Simulation summary

- B20 chromium monogermanide, ε = +1.5% along [111], all other strain components zero: rev-vdW-DF2 density of states within about 0.2 eV of the Fermi level 0.999 states/eV per atom, spin polarisation near the Fermi level 29.66 %, largest spin moment on one atom 0.842 μB
- Hf2Ni2SiGe3 (Amm2): r2SCAN+rVV10 energy of formation -0.45 eV/atom
- Sb3S3O (P6_3/m): MACE-MPA-0 (machine-learned potential) lowest optical phonon at the zone centre (negative if imaginary) -93.65 cm⁻¹
- Pt2In (P6_3/mmc), (0001) biaxial strain, ε = +1%: LDA (VWN) density of states within about 0.2 eV of the Fermi level 0.346 states/eV per atom